## SiO2 on Si(001) (model 3), Si dangling bond (backed by three Si, a centre of the Pb family) with added S near the interface, 0.9 Å into the Si from interface 1
HISS results
remark: one site in one model; the site was built around H, so may be tight; a lower structure may be missing; the passivant also bonds to other atoms; its rebonding leaves an atom further out short of a bond; not checked against measurements
passivation reaction energy (negative if exothermic) exchanging atoms with orthorhombic S8 (Fermi level at mid-gap of Si): -1.29 eV
passivation reaction energy (negative if exothermic) from H2S, releasing H2 (Fermi level at mid-gap of Si): -0.79 eV